Calculated properties

GaBiS2 (R-3m) was studied in DFT (LDA), where its C44 equals 53.84 GPa, its Voigt-Reuss-Hill Poisson ratio ν_VRH equals 0.214, its aggregate compressional wave velocity V_P equals 3.848 km s⁻¹, its speed of sound (shear waves, polycrystal) equals 2.321 km s⁻¹ and its elastic Debye temperature θ_D equals 271.1 K.